Calculated properties

monoclinic HfO2 (P21/c), Cu on Hf's site, net spin 1 μB at charge -2 and 0 μB at charge -3 by HSE06 + one-dimensional multiphonon theory (remark: other routes probably dominate; such values missed their lab check badly, and real capture can be far faster) → direct MPE electron capture cross section at room temperature (initial charge -2) 5e-22 cm², direct MPE electron capture cross section at 150 K (initial charge -2) 3.4e-23 cm², direct MPE electron capture cross section at 450 K (initial charge -2) 1.7e-21 cm², nonradiative electron capture coefficient at room temperature, direct multiphonon emission, for a center initially in charge state -2 4.7e-15 cm³/s, local Arrhenius activation energy of the electron-capture cross-section σ$_{n}$ at about 300 K, trap charge -2 before capture 0.09 eV
wurtzite gallium nitride (P6$_{3}$mc, No. 186), Li-vacancy pair (Li$_\text{Ga}$–V$_\text{N}$), spin magnetic moments of 1 and 0 μB in charge states 0 and -1, respectively, metastable in charge state -1 by HSE06 + one-dimensional multiphonon theory (remark: one charge is never the lowest (negative U); from an extrapolated curve; near or past the s-wave limit, so it only shows fast capture; such values missed their lab check badly, and real capture can be far faster) → hole capture cross section by direct multiphonon emission at room temperature for the defect in charge state -1 2.5e-14 cm², hole capture cross section by direct multiphonon emission at 150 K for the defect in charge state -1 3.5e-14 cm², hole capture cross section by direct multiphonon emission at 450 K for the defect in charge state -1 2.1e-14 cm², direct multiphonon hole capture coefficient at room temperature for the defect in charge state -1 2.5e-07 cm³/s, thermal activation energy of σ$_{p}$ near 300 K, hole capture by the defect in charge state -1 -0.01 eV